C4GeSi4Sn (Cm), (010) biaxial strain, ε = -2.4% by r2SCAN -> lattice constant a 16.96 Å, lattice constant b 3.317 Å, lattice constant c 4.671 Å, density 4.613 g/cm³, mean distance to the nearest neighbour 1.934 Å, shortest distance from Ge to its first shell of neighbours 2.251 Å
CoMn3Si4Y2 (P-4m2) by r2SCAN -> lattice constant a 3.890 Å, lattice constant c 10.31 Å, density 5.470 g/cm³, mean distance to the nearest neighbour 2.496 Å
InTi5 (Cmmm) by r2SCAN -> lattice constant a 4.156 Å, lattice constant b 12.54 Å, lattice constant c 4.109 Å, density 5.493 g/cm³, mean distance to the nearest neighbour 2.871 Å, shortest distance from In to its first shell of neighbours 2.922 Å
AlAs2In2P (Pm), uniaxially strained by +1% along [001] by r2SCAN -> lattice constant a 7.195 Å, lattice constant b 4.157 Å, lattice constant c 10.33 Å, density 4.703 g/cm³, mean distance to the nearest neighbour 2.509 Å, shortest distance from Al to its first shell of neighbours 2.374 Å
cubic BaTiO3 (Pm-3m) by r2SCAN -> lattice constant a 3.994 Å, density 6.078 g/cm³, mean distance to the nearest neighbour 2.162 Å [measured: a = 3.98 Å (E2_1 (perovskite type), listed as cubic, diffraction), density 6 g/cm³ (cubic perovskite, approximate)]
PSe2Sn2 (R-3m), uniaxially strained by -0.8% along [11-20] by r2SCAN+D3(BJ) -> lattice constant a 3.865 Å, lattice constant c 28.18 Å, density 5.853 g/cm³, mean distance to the nearest neighbour 2.716 Å, shortest distance from Sn to its first shell of neighbours 2.707 Å, longest distance from Sn to its first shell of neighbours 2.761 Å
Ga4AlP3As2 (Imm2) by r2SCAN -> lattice constant a 3.921 Å, lattice constant b 19.59 Å, lattice constant c 5.536 Å, density 4.285 g/cm³, mean distance to the nearest neighbour 2.379 Å
Mn3Si (trimanganese silicide) (Pm-3n), 2 GPa by PBEsol -> lattice constant a 4.384 Å, density 7.604 g/cm³, mean distance to the nearest neighbour 2.257 Å, shortest distance from Mn to its first shell of neighbours 2.192 Å, longest distance from Mn to its first shell of neighbours 2.685 Å, change in volume -0.727 % [measured: Mn3Si (low temperature form, Fm-3m) at ambient pressure: density 6.71 g/cm³ (pycnometry)]